In the lab, AsSb (allemontite, R-3m) shows a density of 6 g/cm³. Calculations on AsSb [Fm-3m] with r2SCAN+D3(BJ) yield a density ρ of 6.825 g/cm3, a ⟨d_NN⟩ of 2.882 Å, an a-axis length of 5.763 Å and a d_min(Sb–any atom) of 2.882 Å.

With r2SCAN meta-GGA, we obtain for Ti2Co2Cu2PbAl [P-4m2] a density ρ of 8.626 g/cm3, a ⟨d_NN⟩ of 2.565 Å, an a-axis length of 4.215 Å, a unit cell dimension c of 6.228 Å and a mean bond length between the Pb site and its 8 nearest neighbours of 2.725 Å.

Calculations on SrAu2GeTe4 [I222] with GGA-PBEsol yield a density ρ of 7.391 g/cm3, a ⟨d_NN⟩ of 2.740 Å, an a-axis length of 7.328 Å, a lattice constant b of 7.697 Å, a unit cell dimension c of 8.481 Å and a mean bond length between the Te site and its 2 nearest neighbours of 2.640 Å.

With r2SCAN meta-GGA, we obtain for Ba4BiTe2I [I4/mmm] a density ρ of 5.245 g/cm3, a ⟨d_NN⟩ of 3.499 Å, an a-axis length of 7.099 Å, a unit cell dimension c of 14.33 Å and a mean bond length between the Bi site and its 6 nearest neighbours of 3.504 Å.

Calculations on CdC2N2S2 [C2/c] with r2SCAN meta-GGA yield a density ρ of 2.860 g/cm3, a ⟨d_NN⟩ of 1.472 Å, an a-axis length of 13.36 Å, a lattice constant b of 5.559 Å, a unit cell dimension c of 7.179 Å and a ∠(a, c) of the conventional cell of 95.52 deg.

Calculations on Cd2Sn4Se5Te [P3m1] with r2SCAN meta-GGA yield a density ρ of 6.323 g/cm3, a ⟨d_NN⟩ of 2.946 Å, an a-axis length of 4.247 Å, a unit cell dimension c of 20.54 Å and a mean bond length between the Cd site and its 6 nearest neighbours of 2.926 Å.

With rVV10, we obtain for Mo2TaSnS8 [Amm2] a density ρ of 5.061 g/cm3, a ⟨d_NN⟩ of 2.476 Å, an a-axis length of 12.16 Å, a lattice constant b of 6.904 Å, a unit cell dimension c of 11.69 Å and a mean bond length between the Ta site and its 6 nearest neighbours of 2.509 Å.

Calculations on TaIr2In [P4/mmm] with GGA-PBEsol yield a density ρ of 17.26 g/cm3, a ⟨d_NN⟩ of 2.761 Å, an a-axis length of 3.333 Å, a unit cell dimension c of 5.892 Å and a mean bond length between the Ir site and its 9 nearest neighbours of 2.783 Å.

With HSE06 hybrid DFT, we obtain for LiBaCa3B3N6 [R-3m] a density ρ of 3.331 g/cm3, a ⟨d_NN⟩ of 1.771 Å, an a-axis length of 9.859 Å, a unit cell dimension c of 6.768 Å and a mean bond length between the Ca site and its 6 nearest neighbours of 2.534 Å.

Calculations on Mn2Co4AlSn [R-3m] with r2SCAN meta-GGA yield a density ρ of 8.301 g/cm3, a ⟨d_NN⟩ of 2.443 Å, an a-axis length of 4.105 Å, a unit cell dimension c of 20.20 Å and a mean bond length between the Sn site and its 8 nearest neighbours of 2.549 Å.

With r2SCAN meta-GGA, we obtain for Fe2Pt7 [P-62m] a density ρ of 18.32 g/cm3, a ⟨d_NN⟩ of 2.648 Å, an a-axis length of 7.523 Å, a unit cell dimension c of 2.731 Å and a mean radius of the first coordination shell around the platinum site of 2.784 Å.

With r2SCAN meta-GGA, we obtain for Cs4SrCaMg2Bi4 [P1] a density ρ of 4.935 g/cm3, a ⟨d_NN⟩ of 3.373 Å, an a-axis length of 10.50 Å, a lattice constant b of 10.51 Å and a unit cell dimension c of 10.73 Å.